Computed values

At the vdW-DF level, Se substituting for Bi in cubic K3Bi (space group Fm-3m) (1 in 8) (remark: doubtful: it includes the strain energy of another functional's geometry) shows a substitution energy of -1.06 eV.
According to PBEsol, the trigonal Hg<sub>3</sub>S<sub>2</sub>Se(11-20) surface (space group P3m1) (film thickness 4.2 Å) has a specific surface energy of 0.17 J/m2.
At the PBEsol level, the tetragonal CoPt<sub>4</sub>(110) surface (space group I4/m) (film thickness 12.9 Å) shows a net spin moment of 0.60 μB/atom.
According to PET-OMAD-S (machine-learned potential), the V(Te)[0] defect (site 2 of 2) in rhombohedral ordered ZnS0.25Se0.25Te0.5 (space group R3m) (relative to the pure elements, supercell of 32 atoms) has an E<sub>form</sub> of 2.83 eV.